DFT results

| Crystal | System | Functional | Remark | Segregation energy, ninth to second atomic layer, negative values favorable [eV] |
|---|---|---|---|---|
| Si(001)-(2×1):H at −3.0% in-plane strain | neutral N atom on Si's site, 2.22 nm² surface cell | RPBE//r2SCAN+rVV10 | r2SCAN+rVV10 missed its lab check; includes a rearrangement of the surface; the dopant has lost some of that site's bonds | -0.58 |